DFT results

- Zr2Zn2GaAl, (11-20) film, about 8 Å thick, with In for the outermost Al: DFT-r2SCAN D(E) averaged from about 0.2 eV below to about 0.2 eV above EF 0.553 states/eV per atom
- Ti-Ru-Pd compound Ti3RuPd4 (P4/mmm, No. 123), (110) surface, slab thickness = 11.2 Å: BEEF-vdW D(E) averaged from about 0.2 eV below to about 0.2 eV above EF 0.753 states/eV per atom
- Cu8Al3 (C2/m), (100) surface, 4.0 Å film: DFT (LDA) (remark: doubtful) D(E) averaged from about 0.2 eV below to about 0.2 eV above EF 0.419 states/eV per atom
- Mg-Sc-Hf compound MgSc2Hf (R-3m, No. 166), (10-10) surface, slab thickness = 4.6 Å: r²SCAN+SOC D(E) averaged from about 0.2 eV below to about 0.2 eV above EF 1.628 states/eV per atom
- lanthanum gold gallium silicide LaAu2GaSi (P4/nmm, No. 129), (100) surface, slab thickness = 10.8 Å: DFT-r2SCAN D(E) averaged from about 0.2 eV below to about 0.2 eV above EF 0.447 states/eV per atom
- yttrium palladium germanide Y2PdGe (Amm2, No. 38), (110) surface, slab thickness = 11.5 Å: DFT-HSE06 D(E) averaged from about 0.2 eV below to about 0.2 eV above EF 0.389 states/eV per atom
- scandium niobium boride ScNb2B4 (Immm, No. 71), (010) surface, slab thickness = 5.0 Å: DFT-PBEsol D(E) averaged from about 0.2 eV below to about 0.2 eV above EF 0.798 states/eV per atom
- Mo3N2 (R-3c): r²SCAN+SOC D(E) averaged from about 0.2 eV below to about 0.2 eV above EF 0.554 states/eV per atom
- Sc-Au-In compound Sc3AuIn2 (P4/mmm, No. 123): vdW-DF3-opt1 D(E) averaged from about 0.2 eV below to about 0.2 eV above EF 0.836 states/eV per atom
- NiAu4Ag (P4/mmm): r²SCAN+rVV10 D(E) averaged from about 0.2 eV below to about 0.2 eV above EF 0.439 states/eV per atom
- scandium gallium telluride Sc5GaTe4 (I4/m, No. 87), (110) surface, slab thickness = 12.9 Å: DFT (LDA) D(E) averaged from about 0.2 eV below to about 0.2 eV above EF 0.556 states/eV per atom
- Ca-Pd-In-Ga compound CaPd2InGa, slab model of the (100) surface, thickness ≈ 9 Å, indices referred to the ordered cell, Si substituted for the outermost Ga: N12 D(E) averaged from about 0.2 eV below to about 0.2 eV above EF 0.533 states/eV per atom
- yttrium rhodium phosphide YRh3P (I4mm, No. 107), (100) surface, slab thickness = 5.9 Å: DFT-r2SCAN D(E) averaged from about 0.2 eV below to about 0.2 eV above EF 0.567 states/eV per atom
- Zr8N2O(010) slab (C2/m, No. 12), slab thickness = 7.6 Å: DFT-HSE06 D(E) averaged from about 0.2 eV below to about 0.2 eV above EF 0.474 states/eV per atom
- Ba3Ga4Si2 (C2/m), (110) surface, 16.2 Å film: r²SCAN+D3(BJ) D(E) averaged from about 0.2 eV below to about 0.2 eV above EF 0.444 states/eV per atom
- CrB-type VB: DFT-HSE06 D(E) averaged from about 0.2 eV below to about 0.2 eV above EF 0.225 states/eV per atom, Fermi velocity averaged over the Fermi surface 4.967 10⁵ m/s
- PtAg3 (C2/m), (010) surface, 5.7 Å film: DFT (LDA) D(E) averaged from about 0.2 eV below to about 0.2 eV above EF 0.287 states/eV per atom
- titanium hafnium niobium carbide TiHf2NbC4 (R3m, No. 160): AM05 D(E) averaged from about 0.2 eV below to about 0.2 eV above EF 0.241 states/eV per atom
- Ta-Pt compound TaPt2 (Pnma, No. 62), (001) surface, slab thickness = 12.8 Å: DFT-PBEsol D(E) averaged from about 0.2 eV below to about 0.2 eV above EF 0.496 states/eV per atom
- GeSbTe3 (P21/m, No. 11): rVV10 (remark: doubtful) D(E) averaged from about 0.2 eV below to about 0.2 eV above EF 0.636 states/eV per atom
- Hf-Pt-Pd compound HfPtPd2 (I4/mmm, No. 139), (100) surface, slab thickness = 7.9 Å: DFT-PBEsol D(E) averaged from about 0.2 eV below to about 0.2 eV above EF 0.325 states/eV per atom
- Mg-La-Zn compound Mg2LaZn2 (I4/mmm, No. 139): rMS-RPBEl D(E) averaged from about 0.2 eV below to about 0.2 eV above EF 0.833 states/eV per atom
- SnGe3C2 (P3m1): r²SCAN+D3(BJ)+SOC D(E) averaged from about 0.2 eV below to about 0.2 eV above EF 0.105 states/eV per atom
- Fe-Pt-Pd-Ni compound Fe5PtPdNi3 (P4mm, No. 99), (110) surface, slab thickness = 3.7 Å: DFT-HSE06 D(E) averaged from about 0.2 eV below to about 0.2 eV above EF 0.250 states/eV per atom, spin polarization near EF -23.80 %, largest atomic spin magnetic moment 3.478 Bohr magnetons
- Sc-Au-Sn compound ScAuSn (P63mc, No. 186), (10-10) surface, slab thickness = 15.7 Å: r²SCAN+D3(BJ)-ATM D(E) averaged from about 0.2 eV below to about 0.2 eV above EF 0.352 states/eV per atom
- ordered AgBr0.5Cl1.5 (Pm, No. 6), 2D sheet, 5-layer-thick film: r²SCAN+D4 D(E) averaged from about 0.2 eV below to about 0.2 eV above EF 0.797 states/eV per atom
- Rh-Pt compound Rh2Pt7 (P-31m, No. 162), (10-10) surface, slab thickness = 12.4 Å: DFT-r2SCAN D(E) averaged from about 0.2 eV below to about 0.2 eV above EF 1.767 states/eV per atom
- Sc-Zn-In compound ScZnIn2, slab model of the (001) surface, t_film ≈ 7 Å, surface ∥ parent {0001}_hex, Hg replacing the outermost In: optB88-vdW D(E) averaged from about 0.2 eV below to about 0.2 eV above EF 0.584 states/eV per atom
- CuGe3As4(010) slab (Pmn21, No. 31), slab thickness = 13.3 Å: DFT (LDA) D(E) averaged from about 0.2 eV below to about 0.2 eV above EF 0.357 states/eV per atom
- ordered TaW0.5Mo1.5N2(110) slab (P4mm, No. 99), slab thickness = 4.2 Å: r²SCAN+SOC D(E) averaged from about 0.2 eV below to about 0.2 eV above EF 0.764 states/eV per atom
- Hf-Mn-Rh compound Hf2MnRh, slab model of the (110) surface, ~9 Å thick, outermost Mn replaced by Ir: DFT-PBEsol D(E) averaged from about 0.2 eV below to about 0.2 eV above EF 0.530 states/eV per atom
- Sr-Ca-Zn compound Sr3Ca4Zn (P4/mmm, No. 123): DFT-r2SCAN D(E) averaged from about 0.2 eV below to about 0.2 eV above EF 1.147 states/eV per atom